DFT results

formula, symmetry, case, functional, result
La3Te2S, No. 164, -, r²SCAN+rVV10, shear modulus 31 GPa; Young's modulus 80 GPa
ordered AgIn0.5Ga0.5TeSe, No. 5, -, r²SCAN+rVV10, magnetic moment 0.00 μB/atom
Hf2InN, No. 194, -, r²SCAN, magnetic moment 0.00 μB/atom
Al5Ge, Cmmm, (111) surface, r²SCAN, work function 4.09 eV